First-principles data

tetragonal Tl2CrFeF6 (I4/mmm), neutral F interstitial (F_i), supercell size: 30 atoms by PBEsol+U -> total magnetic moment per cell 23 μB, largest atomic spin magnetic moment 3.753 μB
hexagonal Hg3AsS4Br (P6_3mc), Tl substitutional on Hg (Tl_Hg), 1/12 substitution by vdW-DF-C09 (remark: doubtful) -> total magnetic moment per cell 0.332 μB, largest atomic spin magnetic moment 0.089 μB